Fe₂RhAu, (100)-oriented film, ~8 Å thick ({110} of the parent tetragonal lattice), outermost Au replaced by Ag | PBEsol+DMFT | largest lasting moment of a d shell in the paramagnet: 2.788 μB | largest instantaneous moment of a d shell: 2.925 μB
tetragonal FeNbGe₂ (space group P4/nmm) | PBEsol+DMFT | largest lasting moment of a d shell in the paramagnet: 1.727 μB | largest instantaneous moment of a d shell: 2.280 μB
tetragonal TiMnO₄ (100) (space group I4̄m2), t_film = 3.7 Å | PBEsol+DMFT | largest lasting moment of a d shell in the paramagnet: 2.893 μB | largest instantaneous moment of a d shell: 3.117 μB
cubic RhZn (110) (space group Pm3̄m), t_film = 6.3 Å | PBEsol+DMFT | largest lasting moment of a d shell in the paramagnet: 0.137 μB | largest instantaneous moment of a d shell: 1.089 μB | mass enhancement of the quasiparticles: 1.261
monoclinic MnFe₂C (space group P2₁/c) | PBEsol+DMFT | largest lasting moment of a d shell in the paramagnet: 0.594 μB | largest instantaneous moment of a d shell: 2.075 μB | mass enhancement of the quasiparticles: 1.654
monoclinic Pd₅Cd (space group C2/m) | PBEsol+DMFT | largest lasting moment of a d shell in the paramagnet: 0.070 μB | largest instantaneous moment of a d shell: 0.632 μB | mass enhancement of the quasiparticles: 1.119
trigonal CoAg₃C₆N₆ (space group P3̄1m), neutral N antisite on the C site, 32 atoms per supercell | PBEsol+DMFT | largest lasting moment of a d shell in the paramagnet: 0.661 μB | largest instantaneous moment of a d shell: 1.348 μB
V4CrIr5 (space group P4/mmm) | PBEsol+DMFT | largest lasting moment of a d shell in the paramagnet: 0.639 μB | largest instantaneous moment of a d shell: 2.161 μB | mass enhancement of the quasiparticles: 1.308